{"formula": "KSb", "sg": "P21/c, monoclinic", "xc": "r2SCAN+rVV10", "hole mass in the heaviest direction [mₑ]": 8.15, "holes' distance to the next band at their edge [eV]": 0.13, "electrons' least distance to the next band, among the states near their edge [eV]": 0.36, "holes' least distance to the next band, among the states near their edge [eV]": 0.00, "mean mass of the heavier carrier [mₑ]": 2.06, "contrast between the electrons' and the holes' directions": 5.9}
{"formula": "K2PdPt2Se4", "sg": "Fmmm, orthorhombic", "xc": "r2SCAN+rVV10", "net moment [μB/atom]": 0.0}
{"formula": "K2ZnSiSe4", "sg": "I-42m", "xc": "r²SCAN", "change of the mean refractive index with pressure [10⁻³ per GPa]": 30.70, "largest stress-optic coefficient [per TPa]": 22.03, "largest acousto-optic figure of merit for longitudinal sound [10⁻¹⁵ s³/kg]": 32.5}
{"formula": "Hg3ScOF7", "sg": "P3m1, trigonal", "xc": "r2SCAN+D4", "calculated least direct gap [eV]": 1.80}
{"formula": "LaCd2SbO6", "sg": "Cm", "xc": "HSE", "calculated band gap [eV]": 2.9}
{"formula": "Li2ThAs2", "sg": "P-3m1", "xc": "DD-RSH-CAM with spin-orbit coupling", "calculated excess of the least direct gap over the band gap by DD-RSH-CAM [eV]": 0.30}
{"formula": "Th3Ru3B2H", "sg": "P-62m", "xc": "the learned potential PET-MAD, at its own relaxed structure and not DFT's", "volume in a learned potential, at its own relaxed structure [Å³ per atom]": 17.59, "formation energy in a learned potential, at its own relaxed structures [eV per atom]": -0.368, "energy above rivals in a learned potential, at its own relaxed structures [meV per atom]": 244}
{"formula": "CsZnSb(SO4)3", "sg": "P63, hexagonal", "xc": "r²SCAN", "energy of formation [eV/atom]": -1.5}
{"formula": "NiTe", "sg": "P4/nmm", "xc": "r2SCAN+rVV10", "largest atomic moment [μB]": 0.47, "magnetisation [T]": 0.00, "size of the spin polarisation at Fermi level [%]": 0.0, "lead of parallel spins over the best other order [meV per magnetic atom]": -9}
{"formula": "RaAgO2", "sg": "P4/mmm, tetragonal", "xc": "r2SCAN+rVV10", "energy of formation [eV/atom]": -1.6}
{"formula": "LuBeF5", "sg": "Pnma, orthorhombic", "xc": "r²SCAN", "energy of formation [eV/atom]": -3.9}
{"formula": "Hf3Si2", "sg": "P4/mbm, tetragonal", "xc": "r²SCAN", "net moment [μB/atom]": 0.0}
{"formula": "CaMg7B2", "sg": "P3m1, trigonal", "xc": "r²SCAN", "share of sunlight that a flat surface absorbs [%]": 15, "plasmonic quality −ε1/ε2 at 633 nm": 2.27, "reflectance at 633 nm [%]": 87, "transmittance of daylight through a film 10 nm thick [%]": 28, "contrast of the reflectance between polarisations at 633 nm [points]": 6}
{"formula": "β-SnS", "sg": "Cmcm", "xc": "HSE06 with spin-orbit coupling where it matters", "mean electron mass [m_e]": 0.21, "expt.": "SnS (orthorhombic, Pnma): electron mass 0.45 m_e (density-of-states)"}
{"formula": "TlCuZrSe3", "sg": "Cmcm, orthorhombic", "xc": "a calculation of effective masses (r2SCAN on HSE06's structure, without spin-orbit coupling)", "distance from the holes' edge to the other spin's [eV]": 0.00, "mean mass of the heavier carrier in r2SCAN [mₑ]": 0.68}
{"formula": "SiS2-type BeCl2", "xc": "r2SCAN+rVV10", "energy of formation [eV/atom]": -1.7, "expt.": "formation enthalpy -117.1 kcal/mol (α', direct combustion of elements)"}